{"compound": "aqueous-phase Si-O bond-breaking reaction between the HF₂⁻ anion and Si(OH)₃-OH", "system": "associative attack at 1 molar etchant, with 3 more water molecules included explicitly", "method": "ωB97M-V/SMD//B3LYP-D4", "remark": "this method missed its lab check", "electronic energy of the pre-reaction complex with respect to the separated reactants [kJ/mol]": -63.2, "Eel(TS1) − Eel(separated reactants) for Si–F bond formation with H transfer [kJ/mol]": -16.5, "electronic energy of formation of the first intermediate (adduct) from the isolated reactants [kJ/mol]": -44.1, "electronic energy of TS2 (2 H transfers) relative to the separated reactants [kJ/mol]": -28.9, "Eel(INT2, adduct) − Eel(separated reactants) [kJ/mol]": -49.5, "ΔEel of the Si–O bond-breaking transition state TS3 vs. separated reactants [kJ/mol]": -39.8}
{"compound": "wet-etch step in which aqueous F⁻ breaks the Ge-Si bond of the SiGe cluster model Ge(SiH₃)₂(OH)-SiH₃", "system": "associative attack at 1 molar etchant, with 3 more water molecules included explicitly", "method": "ωB97M-V/SMD//B3LYP-D4", "remark": "this method missed its lab check", "electronic energy of the pre-reaction complex with respect to the separated reactants [kJ/mol]": -42.3, "electronic energy of formation of the first intermediate (adduct) from the isolated reactants [kJ/mol]": -27.6, "electronic energy of the second saddle point (Ge-Si breaking) relative to the separated-reactant asymptote [kJ/mol]": 73.4, "relative electronic energy of the second intermediate (bond cleaved, new group at the center, separated reactants set to zero) [kJ/mol]": 64.7, "ΔE(TS3, H transfer) relative to isolated reactants [kJ/mol]": 89.6, "electronic energy of the product complex relative to the isolated reactants [kJ/mol]": -35.9}
{"compound": "aqueous reaction in which H₂O₂ combined with HCl oxidizes the silicon–silicon bond of Si(SiH₃)(OH)₂-SiH₃ (a molecular model of silicon)", "system": "3 extra explicit H2O, preassociated etchant at 1 mol/L, multistep oxidation", "method": "ωB97M-V/SMD//B3LYP-D4", "remark": "this method missed its lab check", "electronic energy of the pre-reaction complex with respect to the separated reactants [kJ/mol]": -48.0, "Eel(TS1) − Eel(separated reactants) for Si–O bond formation with H transfer [kJ/mol]": 9.3, "ΔE_elec of the intermediate (adduct) vs. separated reactants [kJ/mol]": 4.4, "electronic energy of the second transition state relative to the separated reactants (Si-O forms, Si-Si breaks, O-O breaks and H transfer) [kJ/mol]": 35.0, "electronic energy of the product complex relative to the isolated reactants [kJ/mol]": -605.2}
{"compound": "Ge-H bond oxidation by H₂O₂ in water (SiGe cluster model GeH₂(SiH₃)-H)", "system": "one-step oxidation pathway at c_etchant = 1 M, model with 3 additional explicit H₂O", "method": "ωB97M-V/SMD//B3LYP-D4", "remark": "this method missed its lab check", "electronic energy of the pre-reaction complex with respect to the separated reactants [kJ/mol]": -16.9, "electronic energy of the product complex relative to the isolated reactants [kJ/mol]": -389.3}
{"compound": "Sc–O bond cleavage in Sc(OH)₂(H₂O)-OSc(OH)₂(H₂O) (a cluster model of Sc₂O₃) by OH⁻ in aqueous solution", "system": "reactants plus 3 explicit H2O, etchant conc. 1 M, hydrolysis route", "method": "ωB97M-V/SMD//B3LYP-D4", "remark": "this method missed its lab check; includes the metal's uptake of water; the metal may hold too few waters; forms with a further bridge, which can be much lower, were left out", "electronic energy of the pre-reaction complex with respect to the separated reactants [kJ/mol]": -185.9, "ΔE‡ for Sc–O cleavage relative to separated reactants [kJ/mol]": -141.3, "electronic energy of the product complex relative to the isolated reactants [kJ/mol]": -145.6}
{"compound": "aqueous-phase hydrolysis of the Si-O linkage by water in the Si(OH)₃-OSiF₃ cluster representing SiO₂", "system": "extra explicit H2O: 3, medium: pure water, mechanism: associative", "method": "ωB97M-V/SMD//B3LYP-D4", "remark": "this method missed its lab check", "electronic energy of the pre-reaction complex with respect to the separated reactants [kJ/mol]": -46.9, "Eel(TS1, Si-O formation) − Eel(separated reactants) [kJ/mol]": -20.8, "electronic energy of formation of the first intermediate (adduct) from the isolated reactants [kJ/mol]": -27.2, "electronic energy of the second transition state (hydrogen transfer) with respect to the isolated reactants [kJ/mol]": -15.3, "Eel(INT2, adduct) − Eel(separated reactants) [kJ/mol]": -14.7, "ΔEel of the Si–O bond-breaking transition state TS3 vs. separated reactants [kJ/mol]": 12.2}
{"compound": "aqueous cleavage of the Si-O bond of Si(CH3)(OCH3)(CH2OC(O)(C(CH3)(=CH2)))-OCH3 by OH⁻", "system": "associative attack at 1 molar etchant, with 3 more water molecules included explicitly", "method": "ωB97M-V/SMD//B3LYP-D4", "remark": "this method missed its lab check", "electronic energy of the pre-reaction complex with respect to the separated reactants [kJ/mol]": -38.0, "Eel(TS1, Si-O formation) − Eel(separated reactants) [kJ/mol]": -14.4, "ΔE_elec of the intermediate (adduct) vs. separated reactants [kJ/mol]": -59.7, "electronic energy of the second saddle point (Si-O breaking) relative to the separated-reactant asymptote [kJ/mol]": -31.1, "electronic energy of the product complex relative to the isolated reactants [kJ/mol]": -85.3}
{"compound": "aqueous cleavage of the Si-O bond of SiF-O at a corner of the cage Si4O6, whose other corners bear H (a cluster model of SiO2) by acid hydrolysis with H3O⁺", "system": "associative attack at 1 molar etchant, with 3 more water molecules included explicitly", "method": "ωB97M-V/SMD//B3LYP-D4", "remark": "this method missed its lab check; probably too high, as the hydronium must stay beside the bond", "electronic energy of the pre-reaction complex with respect to the separated reactants [kJ/mol]": -23.5, "Eel(TS1) − Eel(separated reactants) for Si–O bond formation with H transfer [kJ/mol]": -12.0, "electronic energy of formation of the first intermediate (adduct) from the isolated reactants [kJ/mol]": -18.3, "electronic energy of the second transition state relative to the separated reactants (Si-O forms and H transfer) [kJ/mol]": -4.0, "Eel(INT2, adduct) − Eel(separated reactants) [kJ/mol]": -32.5, "ΔE(TS3, H transfer) relative to isolated reactants [kJ/mol]": -19.4}
{"compound": "aqueous cleavage of the Si-Si bond of Si(OSiH3)(SiH3)(OH)-SiH3 (a cluster model of silicon with oxygen) by F⁻", "system": "associative attack at 1 molar etchant, with 3 more water molecules included explicitly", "method": "ωB97M-V/SMD//B3LYP-D4", "remark": "this method missed its lab check", "electronic energy of the pre-reaction complex with respect to the separated reactants [kJ/mol]": -49.1, "Eel(TS1, Si-F formation) − Eel(separated reactants) [kJ/mol]": -25.1, "ΔE_elec of the intermediate (adduct) vs. separated reactants [kJ/mol]": -54.9, "electronic energy of the second transition state relative to the separated reactants (Si-Si breaks and H transfer) [kJ/mol]": -26.5, "electronic energy of the product complex relative to the isolated reactants [kJ/mol]": -151.4}
{"compound": "reaction in which H₂O₂ oxidizes the Si-Si bond of the silicon model cluster SiHF₂-SiH₃ in water", "system": "reactants plus 3 explicit H2O, etchant conc. 1 M, multistep oxidative route", "method": "ωB97M-V/SMD//B3LYP-D4", "remark": "this method missed its lab check", "electronic energy of the pre-reaction complex with respect to the separated reactants [kJ/mol]": -27.6, "Eel(TS1) − Eel(separated reactants) for Si–O bond formation with H transfer [kJ/mol]": -15.8, "ΔE_elec of the intermediate (adduct) vs. separated reactants [kJ/mol]": -22.4, "electronic energy of the second transition state relative to the separated reactants (Si-O forms, Si-Si breaks, O-O breaks and H transfer) [kJ/mol]": 8.2, "electronic energy of the product complex relative to the isolated reactants [kJ/mol]": -589.5}
{"compound": "scission by HF(aq) with HCl(aq) of the Si–N bond in the SiF₃-NHSiH₃ cluster model of SiN_x", "system": "explicit solvation by 3 extra waters, 1 molar etchant in preassociated form, associative channel", "method": "ωB97M-V/SMD//B3LYP-D4", "remark": "this method missed its lab check", "electronic energy of the pre-reaction complex with respect to the separated reactants [kJ/mol]": -31.0, "Eel(TS1, Si-F formation) − Eel(separated reactants) [kJ/mol]": -26.0, "electronic energy of formation of the first intermediate (adduct) from the isolated reactants [kJ/mol]": -63.9, "electronic energy of the second transition state (hydrogen transfer) with respect to the isolated reactants [kJ/mol]": -58.9, "Eel(INT2, adduct) − Eel(separated reactants) [kJ/mol]": -101.3, "electronic energy of the third transition state relative to the separated reactants (Si-O forms and H transfer) [kJ/mol]": -95.0}
{"compound": "hydrolysis of the Si–C bond of SiF₃-CH₃ (a low-k organosilicate cluster model) in aqueous solution", "system": "extra explicit H2O: 3, medium: pure water, mechanism: associative", "method": "ωB97M-V/SMD//B3LYP-D4", "remark": "this method missed its lab check", "electronic energy of the pre-reaction complex with respect to the separated reactants [kJ/mol]": -15.2, "Eel(TS1, Si-O formation) − Eel(separated reactants) [kJ/mol]": -13.3, "ΔE_elec of the intermediate (adduct) vs. separated reactants [kJ/mol]": -18.3, "relative electronic energy of TS2 (Si–C scission with 2 H transfers, separated reactants = 0) [kJ/mol]": 108.2, "electronic energy of the product complex relative to the isolated reactants [kJ/mol]": -101.0}